DFT results

DD-PBE0 on HSE06 geometries predicts that the N-H pair (Nᵢ–Hᵢ) in w-AlN (charge -1, spin 1/2, about Cs symmetry, nucleus: Al with 4 N at 1.78 to 1.89 Å, 3.33 Å from the atom with the most spin) (remark: this charge is never the stable one; the isotropic part lacks core polarization) has an isotropic ²⁷Al hyperfine coupling a of -4.11 MHz and an axial ²⁷Al hyperfine coupling b (A∥ = a + 2b) of 1.95 MHz.

HSE06 predicts that regular homopolar Si-Si bond near the SiO₂/Si(001) interface (0.2 Å into the amorphous SiO2 from interface 2, total charge 0, reaction: Si-Si + HF → Si-F + H-Si) (remark: one path at one site in one model; more than one step, with one saddle converged; not checked against measurements) has a forward barrier of 1.01 eV and a reverse barrier of 2.16 eV.

r2SCAN+rVV10 gives SiMe4 adsorbed on a free monolayer of MoS2, with one top S in 16 missing (undissociated, 0.72 molecules/nm²) a deformation energy of the surface of 0.00 eV, a deformation energy of the adsorbate of 0.00 eV, an interaction energy of the deformed adsorbate and surface of -0.40 eV and a nonlocal dispersion term of the adsorption energy of -0.31 eV.

HSE06 on r2SCAN geometries predicts that an O atom (bonded to 1 In, 1 Ga and 1 Zn; to 2 In, 1 Ga and 1 Zn without the defect; 3.40 Å from the defect) at interstitial H (charge -1; as H on metal; nearest metals In at 1.9 Å, In at 1.9 Å, Zn at 2.9 Å, Ga at 3.1 Å and Zn at 3.7 Å) in InGaZnO₄ quenched into the amorphous state at 270 K ps⁻¹ (remark: such values missed their lab check; a learned potential made the glass; usually not the lowest form at this charge) has a quadrupole coupling C_Q of ¹⁷O of 2.75 MHz.

PW6B95-D3(BJ)//ωB97X-D3(BJ) predicts that the gas-phase silylation MoF5 + SiH4 → Mo(SiH3)F4 + HF (remark: not checked against measurements) has a reaction enthalpy at 298 K of 61.5 kJ/mol.

PBE0-D3(BJ)//ωB97X-D3(BJ) predicts that gaseous PbMe4 (name: tetramethyllead) (remark: not checked against measurements; the ion is at best metastable) has an adiabatic electron affinity of -0.31 eV and an anion vertical detachment energy of 0.98 eV.

RPBE ΔSCF on r2SCAN+rVV10 geometries predicts that an S atom (bonded to H and C, and to Mo of the surface; donating an H bond to O) of intact adsorbed MeSH on Mo(110)-(2×1) with 0.5 ML of O in threefold hollow sites (coverage = 0.89/nm2) (remark: not checked against measurements; at best metastable, as a reacted form is lower) has a core-level S 2p3/2 binding-energy shift (relative to S bonded to H and C in gaseous MeSH, after adding the adsorbate-free surface's work function) of -0.76 eV.

RPBE//rev-vdW-DF2 predicts that atomic H adsorbed on Ru(0001) precovered with 1.3 chd per nm² (1.59 nm² cell, chd: 1,3-cyclohexadiene) (remark: the same calculation in rev-vdW-DF2 missed its lab check on clean surfaces; the search may have missed a lower arrangement of the layer; the clean surface's cell may differ in width) has a change in adsorption energy from the clean surface (positive if weaker) of 0.02 eV.

r2SCAN with HSE06 band edges gives B incorporated on the O sublattice in HfO₂ [P4₂/nmc] a highest stable charge of 5 e and a lowest stable charge of -3 e.

r2SCAN+rVV10 predicts that an unsupported (111) nanosheet comprising 5 cationic layers of m-ZrO₂ (P21/c) (1 H₂O(ads) per side per cell, cell area 49 Å²) (remark: not checked against measurements) has a mean bond length of O bound to 2 cations (at the surface) of 2.03 Å, a mean Bader charge of O bound to 2 cations (at the surface) of -1.28 e, a mean bond length of O bound to 3 cations (at the surface) of 2.15 Å, a mean Bader charge of O bound to 3 cations (at the surface) of -1.33 e, a mean bond length of O bound to 4 cations (at the surface) of 2.21 Å and a mean Bader charge of O bound to 4 cations (at the surface) of -1.35 e.

r2SCAN gives O_N in the TiN(001)/a-SiO₂/TiN(001) stack with 1.7 excess O per nm² (electrode surface layer at interface 1, local coordination 5×Ti, areal concentration 8.6×10¹³ cm⁻²) (remark: one site in one model; only its sign was checked against measurements) a shift of the electron barrier (positive if the effective work function rises) of -0.03 eV.

r2SCAN gives an O atom (bonded to 2 In and 2 Zn; 3.15 Å from the defect) at interstitial H (charge -1; as a hydroxyl; nearest metals Zn at 2.1 Å, In at 2.4 Å, Zn at 2.5 Å, Zn at 2.6 Å and Zn at 2.9 Å) in amorphous multicomponent oxide with In, Ga and Zn cations in a mole ratio of 5:1:6 (remark: such values missed their lab check; a learned potential made the glass; the structure isn't a minimum in HSE06; it may ionize in a larger cell; metals trap two of the electrons, and in HSE06 such forms are almost never as stable as charge +1; includes a lasting rearrangement of the glass) a quadrupole coupling C_Q of ¹⁷O of -2.59 MHz and a field-gradient asymmetry η of 0.54.